{"formula": "gas-phase reaction MoF3 → MoF2 + F", "xc": "ωB97M-V//PBE0-D3(BJ)", "bond dissociation energy at 298 K (as an enthalpy) [kJ mol⁻¹]": 528.5, "ΔrG (298 K, 1 bar) [kJ mol⁻¹]": 487, "ΔrG (500 K, 1 bar) [kJ mol⁻¹]": 459, "ΔrG (700 K, 1 bar) [kJ mol⁻¹]": 431}
{"formula": "SiGe (F-43m) with Sb replacing 3.7% of the Ge atoms (8.7×10²⁰ cm⁻³)", "case": "ordered alloy, neutral dopants in a periodic supercell, undoped r2SCAN lattice parameters, without SOC", "xc": "TASK on r2SCAN geometries", "remark": "the same calculation in HSE06 missed its lab check", "rigid-band conductivity effective mass of the pure host at the same free-electron density [mₑ]": 0.362, "bare plasma energy for the same number of electrons in the rigid bands of the undoped host [eV]": 1.82}
{"formula": "ordinary Zn–O bond in the vicinity of the interface of amorphous HfO2 on amorphous InGaZn4O7", "case": "0.2 Å into the amorphous HfO2 from interface 1, total charge 0, reaction: among the atoms of Zn-O + HF, a step that breaks Zn-O, Zn-O, Hf-O, Hf-F, Hf-O, Hf-O, Hf-F, Hf-O and O-H and forms Ga-O, Hf-O, Hf-O, Hf-O, Hf-F, Hf-F and O-H", "xc": "RPBE", "remark": "one path at one site in one model; a more direct path may be much lower; not checked against measurements", "ΔE‡ (forward) [eV]": 1.77, "energy of the transition state relative to the final state [eV]": 1.00}
{"formula": "InP (F-43m) with Bi replacing 3.12% of the P atoms (6.1×10²⁰ cm⁻³)", "case": "neutral dopant repeated periodically, cell clamped at the dopant-free r2SCAN+rVV10 lattice, SO coupling ignored", "xc": "TASK on r2SCAN geometries", "remark": "not checked against measurements", "ΔE on doping of the lowest split VBM level [eV]": -0.593, "spectral weight of the lowest sublevel of the split valence band edge [%]": 11, "doping-induced shift of the second-lowest VBM-derived level [eV]": 0.131, "spectral weight carried by the second-lowest component of the split valence band maximum [%]": 88}
{"formula": "amorphous 1:2:1 indium-gallium-zinc oxide", "case": "O atom (bonded to 3 Ga; 3.73 Å from the defect) at interstitial H (charge -1; as a hydroxyl; nearest metals Ga at 2.3 Å, In at 2.4 Å, Ga at 2.6 Å, Zn at 2.6 Å and In at 2.6 Å)", "xc": "r²SCAN", "remark": "such values missed their lab check; a learned potential made the glass; metals trap two of the electrons, and in HSE06 such forms are almost never as stable as charge +1; includes a lasting rearrangement of the glass", "NQCC C_Q for ¹⁷O [MHz]": 5.29, "quadrupolar asymmetry parameter ηQ": 0.43}
{"formula": "substrate-free HfO2 film 3 cation layers thick, cut parallel to the (111) plane of the monoclinic P21/c crystal", "case": "in-plane cell optimized, areas taken as A0 (as cut), no surface passivation", "xc": "HSE06 on r2SCAN+rVV10 geometries", "remark": "not checked against measurements", "specific surface energy (mean of both faces) [J m⁻²]": 1.23, "total energy relative to the bulk m-phase (P21/c) [meV per cation]": 621.7, "absolute vacuum-level difference between the two surfaces [eV]": 0.00}
{"formula": "saturated AlN(10-10) with one Al–OH bond per topmost Al and one N–H bond per topmost N", "case": "band of the O-H stretch of weakly hydrogen-bonded OH bonded to Al (6 modes per cell), 0.9 nm² per periodic cell", "xc": "rev-vdW-DF2", "average length of the stretching bonds [Å]": 0.976}
{"formula": "initially clean w-ZnO(10-10) after exchanging 1.5 O per nm² for 2 Cl each", "case": "1.34 nm² slab cell", "xc": "r2SCAN+rVV10", "vacuum level shift relative to the unmodified surface, referenced to the electrostatic potential deep in the slab [eV]": 0.53}
{"formula": "gas-phase ion-pair formation e⁻ + ZrCl2(NMe2)2 → ZrCl(NMe2)2⁺ + Cl⁻ + e⁻", "xc": "PBE0-D3(BJ)//ωB97X-D3(BJ)", "remark": "not checked against measurements", "thermodynamic threshold energy at 0 K [eV]": 7.54}
{"formula": "the gas-phase dissociative electron attachment e⁻ + MoOCl(OH) → MoOCl + OH⁻", "xc": "B2GP-PLYP-D3(BJ)//ωB97X-D3(BJ)", "remark": "not checked against measurements", "thermodynamic threshold energy at 0 K [eV]": 2.86}
{"formula": "zinc blende Si0.5Ge0.5", "sg": "F-43m, #216", "case": "vacancy–Sn defect pair (V_Si–Sn_Ge), an ordered alloy, charge -2, atom: Sn with 3 Si at 2.74 Å and 3 Ge at 2.92 to 2.93 Å, part of the defect", "xc": "r²SCAN", "remark": "leaves out electrons in basins with no nucleus", "Sn Bader charge q (ground state) [e]": 0.56}
{"formula": "amorphous 5:1:3 indium-gallium-zinc oxide", "case": "O atom (bonded to 2 In, 1 Ga and 1 Zn; 2.65 Å from the defect) at an O vacancy (charge +2; the missing O was bonded to 3 In; nearest metals In at 2.1 Å, In at 2.4 Å, In at 2.5 Å, Ga at 3.1 Å and Zn at 3.5 Å)", "xc": "HSE06 on r2SCAN geometries", "remark": "such values missed their lab check; a learned potential made the glass", "NQCC C_Q for ¹⁷O [MHz]": 3.13}
{"formula": "Ta on Zr's site beside an adatom of H in free-standing monolayer 1T-ZrS2", "xc": "r2SCAN+rVV10", "remark": "not checked against measurements", "formation energy when neutral (from bcc Ta, H2 gas and hcp Zr) [eV]": 2.91}
{"formula": "H-terminated Si(001)-(2×1)", "case": "loss peak (mostly the Ge-H stretch of GeH bonded to three Si) in the infrared difference spectrum (after less before, reacting groups only, field normal to the surface, 20 cm-1 line width) of the step BH3(g) + H* → BH2* + H2(g) (at a surface Ge atom next to Si), 2.4 nm² per periodic cell", "xc": "r2SCAN+rVV10", "remark": "not checked against measurements; this method's intensities are noisy on Si and Ge, and weak ones by twofold or more; the product may have lower forms", "IR band strength lost per cell, taken as that of one line with the same peak amplitude [km/mol]": 26}
{"formula": "interstitial O2 molecule in a-InZnO with In:Zn = 1:5", "xc": "HSE06", "remark": "a learned potential made the glass; not checked against measurements, and a related check on crystals missed", "SD of ε(-1/-2) over sites next to voids [eV]": 0.47}
{"formula": "neutral Ca atom interacting with a neutral Hf atom in vacuum", "case": "lowest potential curve found, separated-atom asymptote set to zero", "xc": "scalar-relativistic r2SCAN", "remark": "not checked against measurements", "pair interaction energy at an interatomic distance of 0.3 Å [eV]": 8238.4, "pair interaction energy at an interatomic distance of 0.35 Å [eV]": 5489.2, "pair interaction energy at an interatomic distance of 0.4 Å [eV]": 3767.6, "pair interaction energy at an interatomic distance of 0.45 Å [eV]": 2628.8, "pair interaction energy at an interatomic distance of 0.5 Å [eV]": 1875.4, "pair interaction energy at an interatomic distance of 0.6 Å [eV]": 1026.3}